Compound  Symmetry  Case  expt.  Theory  Ionization potential (IP) [eV]
corundum-type In2O3  R-3c  (0001) surface, 9.8 Å film  In2O3 (Ia-3): ionisation energy = 8.15 eV  PBE+D3  6.45